We ran r²SCAN on a Ga dangling bond (backed by three N) with added Cl near the interface of Al2O3 on Al0.25Ga0.75N(0001) (0.8 Å into the Al0.25Ga0.75N from interface 1, the Ga face, (0001), of Al0.25Ga0.75N against Al2O3) (remark: one site in one model; the site was built around H, so may be tight; a lower structure may be missing; not checked against measurements) and found that its ΔE(passivation) with Cl<sub>2</sub> molecules as the source or sink of atoms, for ε<sub>F</sub> at midgap in Al<sub>0.25</sub>Ga<sub>0.75</sub>N (negative values exothermic) is -0.93 eV and its passivation reaction energy (negative if exothermic) from HCl, releasing 1/2 H2 (Fermi level at mid-gap of Al0.25Ga0.75N) is 0.03 eV. We ran r²SCAN on a Ga dangling bond (backed by two As and one O) with added Cl near the interface of Al2O3 on Ga-terminated GaAs(001) (0.5 Å into the GaAs from interface 2, the lower cation-terminated (001) face of GaAs against Al2O3) (remark: one site in one model; the site was built around H, so may be tight; a lower structure may be missing; not checked against measurements) and found that its ΔE(passivation) with Cl<sub>2</sub> molecules as the source or sink of atoms, for ε<sub>F</sub> at midgap in GaAs (negative values exothermic) is -2.41 eV and its passivation reaction energy (negative if exothermic) from HCl, releasing 1/2 H2 (Fermi level at mid-gap of GaAs) is -1.44 eV. When Cl-decorated O vacancy near the interface of amorphous HfO<sub>2</sub> on amorphous In<sub>2</sub>O<sub>3</sub> (5.4 Å into the amorphous HfO2 from interface 1) is calculated with r²SCAN (remark: one site in one model; a nearby site is lower; a lower state of another sort isn't counted; a lower structure may be missing; not checked against measurements), the reaction energy of passivation with Cl<sub>2</sub> as the atomic reservoir, E<sub>F</sub> at midgap of amorphous In<sub>2</sub>O<sub>3</sub> (negative if exothermic) is -1.25 eV and the DFT reaction energy of HCl passivation with 1/2 H<sub>2</sub> by-product, E<sub>F</sub> at mid-gap in amorphous In<sub>2</sub>O<sub>3</sub> (negative values exothermic) is -0.28 eV. When a Si dangling bond (backed by two Si and one O) with added Cl near the interface of HfO2/SiO2 on Si(001) (0.6 Å into the Si from interface 1, the upper (001) face of Si against SiO2) is calculated with HSE06 (remark: one site in one model; the site was built around H, so may be tight; a lower structure may be missing; not checked against measurements), the passivation energy E<sub>pass</sub> vs. molecular Cl<sub>2</sub> (E<sub>F</sub> = E<sub>v</sub> + E<sub>g</sub>/2 of Si, exothermic if negative) is -2.51 eV and the reaction energy for passivation by HCl with release of 1/2 H<sub>2</sub> (E<sub>F</sub> at Si mid-gap, negative = exothermic) is -1.53 eV. We ran HISS on a Ga dangling bond (backed by two As and one O) with added Cl near the interface of Al2O3 on cation-terminated In0.5Ga0.5As(001) (0.4 Å into the In0.5Ga0.5As from interface 1, the upper cation-terminated (001) face of In0.5Ga0.5As against Al2O3) (remark: one site in one model; the site was built around H, so may be tight; a lower structure may be missing; not checked against measurements) and found that its ΔE(passivation) with Cl<sub>2</sub> molecules as the source or sink of atoms, for ε<sub>F</sub> at midgap in In<sub>0.5</sub>Ga<sub>0.5</sub>As (negative values exothermic) is -2.19 eV and its passivation reaction energy (negative if exothermic) from HCl, releasing 1/2 H2 (Fermi level at mid-gap of In0.5Ga0.5As) is -1.18 eV. We ran r²SCAN on Cl-decorated O vacancy near the interface of amorphous Al<sub>2</sub>O<sub>3</sub> on amorphous InGaZnO<sub>4</sub> (2.0 Å into the amorphous Al2O3 from interface 1) (remark: one site in one model; a lower structure may be missing; not checked against measurements) and found that its reaction energy of passivation with Cl<sub>2</sub> as the atomic reservoir, E<sub>F</sub> at midgap of amorphous InGaZnO<sub>4</sub> (negative if exothermic) is -1.29 eV and its DFT reaction energy of HCl passivation with 1/2 H<sub>2</sub> by-product, E<sub>F</sub> at mid-gap in amorphous InGaZnO<sub>4</sub> (negative values exothermic) is -0.32 eV. We ran r²SCAN on an O vacancy with added Cl near the interface of orthorhombic Hf0.5Zr0.5O2(100) on amorphous SiO2 (0.7 Å into the orthorhombic Hf0.5Zr0.5O2 from interface 1) (remark: one site in one model; not checked against measurements) and found that its passivation reaction energy (negative if exothermic) exchanging atoms with Cl2 molecules (Fermi level at mid-gap of orthorhombic Hf0.5Zr0.5O2) is -0.71 eV and its passivation reaction energy (negative if exothermic) from HCl, releasing 1/2 H2 (Fermi level at mid-gap of orthorhombic Hf0.5Zr0.5O2) is 0.26 eV. When a Si dangling bond (backed by three Si) with added Cl near the interface of nitrided SiO2 on Si(001) (1.4 Å into the Si from interface 1) is calculated with HISS (remark: one site in one model; the site was built around H, so may be tight; a lower structure may be missing; not checked against measurements), the passivation energy E<sub>pass</sub> vs. molecular Cl<sub>2</sub> (E<sub>F</sub> = E<sub>v</sub> + E<sub>g</sub>/2 of Si, exothermic if negative) is -2.60 eV and the reaction energy for passivation by HCl with release of 1/2 H<sub>2</sub> (E<sub>F</sub> at Si mid-gap, negative = exothermic) is -1.58 eV. When V_O with added Cl near the a-SiO<sub>2</sub>/a-InGaZnO<sub>4</sub> interface (model 2) (2.3 Å into the amorphous InGaZnO4 from interface 1) is calculated with HISS (remark: one site in one model; the defect moves or rebonds away from this site; an unsure charge correction; a lower structure may be missing; not checked against measurements), the reaction energy of passivation with Cl<sub>2</sub> as the atomic reservoir, E<sub>F</sub> at midgap of amorphous InGaZnO<sub>4</sub> (negative if exothermic) is 0.99 eV and the DFT reaction energy of HCl passivation with 1/2 H<sub>2</sub> by-product, E<sub>F</sub> at mid-gap in amorphous InGaZnO<sub>4</sub> (negative values exothermic) is 2.00 eV. We ran HSE06 on V_O + Cl near the interface of a-Al<sub>2</sub>O<sub>3</sub> on bixbyite In<sub>2</sub>O<sub>3</sub>(001) (7.3 Å into the bixbyite In2O3 from interface 1) (remark: one site in one model; not checked against measurements) and found that its energy of the passivation reaction (products minus reactants), with the atomic chemical potential set by Cl<sub>2</sub> molecules and E<sub>F</sub> at the centre of the gap of bixbyite In<sub>2</sub>O<sub>3</sub> is -0.09 eV and its passivation reaction energy (negative if exothermic) from HCl, releasing 1/2 H2 (Fermi level at mid-gap of bixbyite In2O3) is 0.89 eV. We ran HISS on a Si dangling bond (backed by two O and one Ge) with added Cl near the interface of SiO2 on Ge(001) (1.1 Å into the amorphous SiO2 from interface 2) (remark: one site in one model; the site was built around H, so may be tight; a lower structure may be missing; not checked against measurements) and found that its passivation energy E<sub>pass</sub> vs. molecular Cl<sub>2</sub> (E<sub>F</sub> = E<sub>v</sub> + E<sub>g</sub>/2 of Ge, exothermic if negative) is -2.33 eV and its reaction energy for passivation by HCl with release of 1/2 H<sub>2</sub> (E<sub>F</sub> at Ge mid-gap, negative = exothermic) is -1.31 eV. When the complex of Cl with a Ge dangling bond (three Ge neighbors) in the vicinity of the Ge(001)/Al<sub>2</sub>O<sub>3</sub> interface (0.5 Å into the Ge from interface 2, the lower (001) face of Ge against Al2O3) is calculated with r²SCAN (remark: one site in one model; the site was built around H, so may be tight; a lower structure may be missing; not checked against measurements), the passivation energy E<sub>pass</sub> vs. molecular Cl<sub>2</sub> (E<sub>F</sub> = E<sub>v</sub> + E<sub>g</sub>/2 of Ge, exothermic if negative) is -1.19 eV and the reaction energy for passivation by HCl with release of 1/2 H<sub>2</sub> (E<sub>F</sub> at Ge mid-gap, negative = exothermic) is -0.22 eV.